Calculated properties

amorphous HfO2 with 6.7 OH per nm², (cyclopentadienyl)tris(dimethylamido)zirconium adsorbed on a full inhibitor layer of aniline (bound by aniline + OH* → C6H6N* + H2O; 4.2 per nm²), 1.19 nm² cell by transition-state theory on optB88-vdW//r2SCAN+rVV10 (remark: not checked against measurements; one patch of a glass that a learned potential made; with estimated vibrations) → kB T² d ln k_des/dT for molecular desorption at 250 °C 0.84 eV, log10 of the molecular desorption rate constant in s⁻¹ at 150 °C 9.0, log10 of the molecular desorption rate constant in s⁻¹ at 250 °C 10.9, log10 of the molecular desorption rate constant in s⁻¹ at 350 °C 12.2